Calculated properties

PdCs2Sb2 (space group C2/c), silver-for-palladium substitution (Ag_Pd), 1-in-6 replacement
functional: DFT (LDA)
remark: doubtful: it includes the strain energy of another functional's geometry
substitutional energy: 0.9 eV

orthorhombic CrB(100), 5.8 Å thin film
functional: HISS
density of states within about 0.2 eV of the Fermi energy: 0.323 states/eV per atom

4H-AgI, free-standing 2D crystal, 1-layer slab
functional: rVV10
energy of cleavage: 0.3 J/m²

IrRuY4 (space group C2/c), neutral missing ruthenium atom (v_Ru), 24-atom simulation cell
functional: DFT (LDA)
density of states within about 0.4 eV of the Fermi energy: 0.951 states/eV per atom